Calculations on a Si-on-Ge substitution (SiGe) (site 1 of 3) in triclinic SrGe2O5 (P-1) (sublattice concentration 1/8) with MACE-MPA-0 (machine-learned potential) yield a substitutional energy of -3.0 eV.
Calculations on the (11-20) surface of rhombohedral Mg4Ag3Sn (R-3m) (9.5 Å thin film) with HSEsol yield an electron work function of 4.1 eV.